DFT results

Calculations on Sc2SeO (space group R-3m) with MACE-MPA-0 (machine-learned potential) yield an elastic constant C44 of 67.54 GPa, a Poisson's ratio (Hill average) of 0.253, a longitudinal speed of sound in a polycrystal of 5.715 km/s, a transverse speed of sound in a polycrystal of 3.285 km/s and an elastic Debye temperature of 436.6 K.
With DFT (PBEsol), we obtain for the magnesium zinc lead arsenide MgZnPb2As4 (space group I-4, No. 82) an elastic constant C44 of 28.38 GPa, a Poisson's ratio (Hill average) of 0.317, a longitudinal speed of sound in a polycrystal of 3.583 km/s, a transverse speed of sound in a polycrystal of 1.854 km/s and an elastic Debye temperature of 204.4 K.
Calculations on Zn3Mg3S4Te2 (space group P3m1, No. 156) with DFT (PBEsol) yield an elastic constant C44 of 11.37 GPa, a Poisson's ratio (Hill average) of 0.354, a longitudinal speed of sound in a polycrystal of 4.522 km/s, a transverse speed of sound in a polycrystal of 2.150 km/s and an elastic Debye temperature of 250.4 K.
With BEEF-vdW, we obtain for intermetallic TiTaMo2 (space group F-43m, No. 216) an elastic constant C44 of 57.53 GPa, a Poisson's ratio (Hill average) of 0.353, a longitudinal speed of sound in a polycrystal of 5.195 km/s, a transverse speed of sound in a polycrystal of 2.473 km/s and an elastic Debye temperature of 325.6 K.
Calculations on intermetallic CaZnAl2 (space group R-3m, No. 166) with PET-OMAD-S (machine-learned potential) yield an elastic constant C44 of 29.60 GPa, a Poisson's ratio (Hill average) of 0.236, a longitudinal speed of sound in a polycrystal of 5.235 km/s, a transverse speed of sound in a polycrystal of 3.077 km/s and an elastic Debye temperature of 365.1 K.
Calculations on AgAl2AsSe2 (space group I-4m2) with PET-OMAD-S (machine-learned potential) yield an elastic constant C44 of 29.02 GPa, a Poisson's ratio (Hill average) of 0.330, a longitudinal speed of sound in a polycrystal of 4.530 km/s, a transverse speed of sound in a polycrystal of 2.284 km/s and an elastic Debye temperature of 265.5 K.
With Stillinger-Weber (force field), we obtain for CdZn4Se2Te3 (space group R3m) an elastic constant C44 of 21.70 GPa, a Poisson's ratio (Hill average) of 0.321, a longitudinal speed of sound in a polycrystal of 4.072 km/s, a transverse speed of sound in a polycrystal of 2.089 km/s and an elastic Debye temperature of 232.4 K.
Calculations on intermetallic Zr2Ni4ZnAl (space group P-3m1, No. 164) with PET-OMat-S (machine-learned potential) yield an elastic constant C44 of 50.35 GPa, a Poisson's ratio (Hill average) of 0.333, a longitudinal speed of sound in a polycrystal of 5.485 km/s, a transverse speed of sound in a polycrystal of 2.742 km/s and an elastic Debye temperature of 374.5 K.
Calculations on the beryllium cadmium telluride BeCd3Te4 (space group I-42m, No. 121) with PET-OMAD-S (machine-learned potential) yield an elastic constant C44 of 24.16 GPa, a Poisson's ratio (Hill average) of 0.321, a longitudinal speed of sound in a polycrystal of 3.394 km/s, a transverse speed of sound in a polycrystal of 1.741 km/s and an elastic Debye temperature of 185.5 K.
Calculations on intermetallic BaPdZn2 (space group R3m, No. 160) with PET-OMAD-S (machine-learned potential) yield an elastic constant C44 of 10.02 GPa, a Poisson's ratio (Hill average) of 0.333, a longitudinal speed of sound in a polycrystal of 3.291 km/s, a transverse speed of sound in a polycrystal of 1.648 km/s and an elastic Debye temperature of 192.3 K.
With LDA+U, we obtain for Ba2AgO2F (space group R-3m) an elastic constant C44 of 14.51 GPa, a Poisson's ratio (Hill average) of 0.392, a longitudinal speed of sound in a polycrystal of 3.692 km/s, a transverse speed of sound in a polycrystal of 1.558 km/s and an elastic Debye temperature of 189.4 K.
Calculations on the copper mercury indium selenide CuHg2InSe4 (space group I-42m, No. 121) with DFT (PBEsol) yield an elastic constant C44 of 26.38 GPa, a Poisson's ratio (Hill average) of 0.357, a longitudinal speed of sound in a polycrystal of 3.386 km/s, a transverse speed of sound in a polycrystal of 1.597 km/s and an elastic Debye temperature of 179.8 K.
Calculations on intermetallic BaPtZn (space group P63/mmc, No. 194) with SevenNet-l3i5 (machine-learned potential) yield an elastic constant C44 of 19.04 GPa, a Poisson's ratio (Hill average) of 0.389, a longitudinal speed of sound in a polycrystal of 2.942 km/s, a transverse speed of sound in a polycrystal of 1.254 km/s and an elastic Debye temperature of 141.3 K.
With SevenNet-l3i5 (machine-learned potential), we obtain for the nickel zinc arsenide NiZnAs (space group P4/nmm, No. 129) an elastic constant C44 of 22.66 GPa, a Poisson's ratio (Hill average) of 0.413, a longitudinal speed of sound in a polycrystal of 4.007 km/s, a transverse speed of sound in a polycrystal of 1.546 km/s and an elastic Debye temperature of 212.8 K.
Calculations on Fe7Al2 (space group P-3m1) with EAM (force field) yield an elastic constant C44 of 65.79 GPa, a Poisson's ratio (Hill average) of 0.290, a longitudinal speed of sound in a polycrystal of 6.162 km/s, a transverse speed of sound in a polycrystal of 3.353 km/s and an elastic Debye temperature of 480.7 K.
Calculations on intermetallic SrYGa (space group I4/mmm, No. 139) with PET-OMAD-S (machine-learned potential) yield an elastic constant C44 of 14.34 GPa, a Poisson's ratio (Hill average) of 0.279, a longitudinal speed of sound in a polycrystal of 3.577 km/s, a transverse speed of sound in a polycrystal of 1.982 km/s and an elastic Debye temperature of 209.2 K.